formula & symmetry & method & formation enthalpy [eV/atom] & experimental value \\
\hline
cubic sodium phosphide & No. 225 & DFT (r2SCAN) & -0.41 & Na3P (Na3As type, P63/mmc): formation enthalpy = -32 kcal/mol, or -0.347 eV/atom \\
tetragonal MgNa₄N & No. 129 & DFT (r2SCAN) & -0.16 & - \\
Ta4CN3 & P-6m2 & DFT (r2SCAN) & -1.09 & - \\
orthorhombic Ta₅TmB₁₂ & No. 71 & DFT (r2SCAN) & -0.73 & - \\
monoclinic Ga₄In₆Sc₂Bi₄O₂₁ & No. 8 & DFT (r2SCAN) & -1.93 & - \\
Li3MgV4Co5Ge5 & Imm2 & r2SCAN+rVV10 & -0.29 & - \\
ScMoReC3 & P63mc & DFT (r2SCAN) & -0.32 & - \\
RuGe & Pnma & DFT (r2SCAN) & -0.22 & - \\
monoclinic ReW₂Ti₃Si₁₂ & No. 3 & DFT (r2SCAN) & -0.41 & - \\
K4Sr28Sn11Bi28 & P222 & r2SCAN+rVV10 & -0.78 & - \\
tetragonal ordered Mg₀.₅Hg₀.₅SiP₂ & No. 82 & hybrid DFT (HSE06) & -0.33 & - \\
HfTa3C4 & P-3m1 & DFT (r2SCAN) & -0.76 & - \\
monoclinic BiTeSe₃ & No. 11 & r2SCAN+rVV10 & -0.10 & - \\
HP-bismuth(III) oxide & No. 159 & r2SCANh & -1.20 & Bi2O3 (P21/c): formation enthalpy = -573.9 kJ/mol \\
tetragonal PbNb₅Ti₂Zr₂ & No. 123 & DFT (PBEsol) & 0.00 & - \\
rhombohedral thallium(I) selenide & No. 166 & r2SCAN+rVV10 & -0.41 & Tl2Se (phase not stated): formation enthalpy = -94.1 kJ/mol, or -0.325 eV/atom (298.15 K) \\
Cs2Hg2ZnSnSb4 & P3m1 & hybrid DFT (HSE06) & -0.25 & - \\
tetragonal ordered BeSe₀.₅S₀.₅ & No. 122 & DFT (r2SCAN) & -1.07 & - \\
orthorhombic Th₂Te₃ & No. 62 & r2SCAN+rVV10 & -1.41 & - \\
monoclinic Ge₃As₂Te₆ & No. 8 & rev-vdW-DF2 & -0.06 & - \\
hexagonal NaC₆ & No. 191 & DFT (r2SCAN) & 0.01 & - \\
rhombohedral polonium trioxide & No. 167 & DFT (r2SCAN) & -0.46 & - \\
triclinic Ba₃Si₆O₆C₃N₁₀ & No. 1 & PBE0 & -1.60 & - \\
orthorhombic silver & No. 58 & DFT (PBEsol) & 0.03 & - \\